With SCAN, we obtain for rhombohedral SrNiAuCd (R3m, No. 160) a D(E) averaged from about 0.2 eV below to about 0.2 eV above E_F of 0.455 states/eV per atom and a mean carrier speed at the Fermi energy of 5.482 10⁵ m/s.
Calculations on TiNb6In (Pm-3) with AM05+SOC yield a D(E) averaged from about 0.2 eV below to about 0.2 eV above E_F of 1.248 states/eV per atom.
With r2SCAN+D3(BJ), we obtain for monoclinic P2Te5 (C2/m, No. 12) a D(E) averaged from about 0.2 eV below to about 0.2 eV above E_F of 0.080 states/eV per atom.
With HSEsol, we obtain for tetragonal BaZn3Al4 (P4/mmm, No. 123) (with the lattice vectors of CaZn3Al4) a D(E) averaged from about 0.2 eV below to about 0.2 eV above E_F of 0.298 states/eV per atom.